AlSbO4 (P2/c), wavelength: 193, thickness: 2000, diameter: 80, bias: 5, gap: HSE06, bands: semilocal by AMSET (on r²SCAN's bands) -> electron drift mobility in the photodiode 267.6 cm² V⁻¹ s⁻¹, hole mobility in the photodiode 9.3 cm² V⁻¹ s⁻¹
rhombohedral ordered Hg0.5Cd0.5Br2 (R-3m), wavelength: 355, thickness: 2000, diameter: 50, bias: 3, gap: HSE06, bands: semilocal, hole mobility: 2.1 by AMSET (on r²SCAN's bands) (remark: with an input set by hand) -> electron drift mobility in the photodiode 28.9 cm² V⁻¹ s⁻¹
orthorhombic IrSbSe (Pmn21), wavelength: 980, thickness: 1000, diameter: 20, bias: 1, gap: HSE06, bands: hse06 by AMSET (on HSE06's bands) -> electron drift mobility in the photodiode 210.3 cm² V⁻¹ s⁻¹, hole mobility in the photodiode 271.4 cm² V⁻¹ s⁻¹
rhombohedral CdCaSe2 (R-3m), wavelength: 355, thickness: 2000, diameter: 50, bias: 3, gap: HSE06, bands: semilocal by AMSET (on r²SCAN's bands) -> electron drift mobility in the photodiode 119.5 cm² V⁻¹ s⁻¹, hole mobility in the photodiode 20.2 cm² V⁻¹ s⁻¹
As2TeO8 (P21/c), wavelength: 266, thickness: 1200, diameter: 40, bias: 3, gap: HSE06, bands: semilocal by AMSET (on r²SCAN's bands) -> electron drift mobility in the photodiode 95.5 cm² V⁻¹ s⁻¹, hole mobility in the photodiode 4.9 cm² V⁻¹ s⁻¹
hexagonal NbRbS2 (P63/mmc), wavelength: 850, thickness: 1500, diameter: 20, bias: 2, gap: HSE06, bands: hse06 by AMSET (on HSE06's bands) -> electron drift mobility in the photodiode 70.3 cm² V⁻¹ s⁻¹, hole mobility in the photodiode 148.9 cm² V⁻¹ s⁻¹
CaAl2C2 (P-3m1), wavelength: 405, thickness: 400, diameter: 20, bias: 0.8, gap: HSE06, bands: semilocal, shift: 0.2 by AMSET (on r²SCAN's bands) (remark: with an input set by hand) -> electron drift mobility in the photodiode 233.8 cm² V⁻¹ s⁻¹, hole mobility in the photodiode 78.3 cm² V⁻¹ s⁻¹
trigonal CaAs2O6 (P-31m), wavelength: 200, thickness: 2000, diameter: 80, bias: 5, gap: HSE06, bands: semilocal by AMSET (on r²SCAN's bands) -> electron drift mobility in the photodiode 64.3 cm² V⁻¹ s⁻¹, hole mobility in the photodiode 3.0 cm² V⁻¹ s⁻¹
tetragonal ordered Cd0.5Zn0.5Ge0.5Si0.5As2 (I-4), wavelength: 630, thickness: 500, diameter: 5, bias: 0, gap: HSE06, bands: semilocal by AMSET (on r²SCAN's bands) -> electron drift mobility in the photodiode 4938.8 cm² V⁻¹ s⁻¹, hole mobility in the photodiode 536.8 cm² V⁻¹ s⁻¹
tetragonal SiS2, wavelength: 248, thickness: 2000, diameter: 50, bias: 3, gap: HSE06, bands: semilocal, shift: 0.4 by AMSET (on r²SCAN's bands) (remark: with an input set by hand) -> electron drift mobility in the photodiode 95.7 cm² V⁻¹ s⁻¹, hole mobility in the photodiode 23.9 cm² V⁻¹ s⁻¹
orthorhombic BaGe2PN5 (P212121), wavelength: 248, thickness: 2000, diameter: 50, bias: 3, gap: HSE06, bands: semilocal, shift: 0.44 by AMSET (on r²SCAN's bands) (remark: with an input set by hand) -> electron drift mobility in the photodiode 92.1 cm² V⁻¹ s⁻¹, hole mobility in the photodiode 10.3 cm² V⁻¹ s⁻¹
normal spinel In2MgO4, wavelength: 266, thickness: 1200, diameter: 40, bias: 3, gap: HSE06, bands: semilocal by AMSET (on r²SCAN's bands) -> electron drift mobility in the photodiode 282.3 cm² V⁻¹ s⁻¹, hole mobility in the photodiode 8.1 cm² V⁻¹ s⁻¹
orthorhombic PdK2P2 (Cmcm), wavelength: 630, thickness: 500, diameter: 5, bias: 0, gap: HSE06, bands: semilocal by AMSET (on r²SCAN's bands) -> electron drift mobility in the photodiode 5.6 cm² V⁻¹ s⁻¹, hole mobility in the photodiode 10.5 cm² V⁻¹ s⁻¹
rhombohedral BiAl3In2Sb4 (R3m), wavelength: 980, thickness: 1000, diameter: 20, bias: 1, gap: HSE06, bands: hse06 by AMSET (on HSE06's bands) -> electron drift mobility in the photodiode 4166.3 cm² V⁻¹ s⁻¹, hole mobility in the photodiode 1068.4 cm² V⁻¹ s⁻¹
orthorhombic IrPSe (Pca21), wavelength: 430, thickness: 400, diameter: 20, bias: 0.8, gap: HSE06, bands: semilocal by AMSET (on r²SCAN's bands) -> electron drift mobility in the photodiode 293.1 cm² V⁻¹ s⁻¹, hole mobility in the photodiode 213.2 cm² V⁻¹ s⁻¹
Sb8Se3S9 (P-1) by AMSET (on r²SCAN's bands) -> electron drift mobility in the photodiode 37.3 cm² V⁻¹ s⁻¹, hole mobility in the photodiode 8.4 cm² V⁻¹ s⁻¹